r2SCAN+rVV10 predicts that Yb2Se3 (Fddd) has a DOS(E$_F$) (with SOC) of 0.96 per eV per atom.
r2SCAN predicts that ZnGaPS (R3m) has an E(VB) − E(VB−1) of 0.00 eV.